Computed values

At the optPBE-vdW level, Bi substituting for Te in Ga4TeSe3 in Pmn21 (1 in 4) (remark: doubtful) shows a substitution energy of 1.32 eV.
According to r²SCAN, a (10-10)-oriented Sc3RuAl3Sn2 surface in P-62m (18.0 Å film) has a calculated electronic band gap of 0.00 eV.
At the r²SCAN level, a thin film exposing the (100) face of PdAu (about 9 Å thick ({0001} on the underlying hexagonal axes), with Cu for the outermost Au) shows an electronic DOS in a window of about ±0.2 eV centered on the Fermi energy of 0.603 states/eV per atom.
According to r2SCAN+D3(BJ)+SOC, Bi5SbS3Te6 in Cm has an E_form of -0.20 eV/atom.
At the r²SCAN level, Hf2TiNi in P4/mmm shows a volume per atom of 17.6 Å^3/atom.
According to GGA-PBEsol, a (100)-oriented Fe3Al2 surface in Fdd2 (4.3 Å film) (remark: doubtful: the cell's symmetry or starting geometry may have kept it from a lower structure) has an average nearest-neighbor distance ⟨dNN⟩ of 2.410 Å, a distance between the top and bottom atomic planes of the slab of 2.941 Å and a min. internuclear distance of 2.318 Å.
According to BEEF-vdW, the (110) surface of Pd2In in C2/m (3.7 Å film) (remark: doubtful) has an electronic DOS in a window of about ±0.2 eV centered on the Fermi energy of 0.400 states/eV per atom.
According to HSE, CaPt3Cu2 in P6/mmm has an electronic DOS in a window of about ±0.4 eV centered on the Fermi energy of 0.318 states/eV per atom.